Calculated properties

Q: What does r²SCAN+rVV10 give for amorphous Ba50Ta50 oxide (remark: a learned potential made the glass)?
A: The mass density ρ_m is 6.574 g/cm3, the Young's modulus E is 52.0 GPa, the average number of nearest neighbors per cation is 6.47, the average distance between bonded atoms is 2.426 Å and the energy of formation is -3.22 eV atom⁻¹.

Task: estimate the r²SCAN result for amorphous Hf0.57Al0.26Ba0.17O1.5N0.13 (remark: a learned potential made the glass).
Answer: static k value 15.2

Task: estimate the r²SCAN result for amorphous Ta57La25Hf18 oxide (remark: a learned potential made the glass).
Answer: static k value 19.1

Q: What does r²SCAN give for amorphous Fe42P22Co21B15 (remark: a learned potential made the glass)?
A: The mass density ρ_m is 6.925 g/cm3, the mean coordination number is 11.1, the average distance between bonded atoms is 2.424 Å and the energy of formation is -0.134 eV atom⁻¹.

Task: estimate the r²SCAN+D3 result for amorphous Ga14Ge11.5As24Se50.5 (at.%) (remark: a learned potential made the glass).
Answer: ΔE_f -0.227 eV atom⁻¹

Q: What does r²SCAN+rVV10 give for amorphous ZrO2–HfO2–La2O3 (58.8 mol% ZrO2, 28.2 mol% HfO2, 13 mol% La2O3) (remark: a learned potential made the glass)?
A: The mass density ρ_m is 6.606 g/cm3, the Young's modulus E is 127 GPa, the average number of nearest neighbors per cation is 6.62, the average distance between bonded atoms is 2.226 Å and the energy of formation is -3.72 eV atom⁻¹.

Q: What does r²SCAN+rVV10 give for amorphous In52Sn48 oxide (remark: a learned potential made the glass)?
A: The mass density ρ_m is 6.740 g/cm3, the Young's modulus E is 118 GPa, the average number of nearest neighbors per cation is 5.74, the average distance between bonded atoms is 2.112 Å and the energy of formation is -1.77 eV atom⁻¹.

Q: What does r²SCAN give for amorphous Al2O3–Nb2O5 (71 mol% Al2O3, 29 mol% Nb2O5) (remark: a learned potential made the glass)?
A: The static k value is 12.6.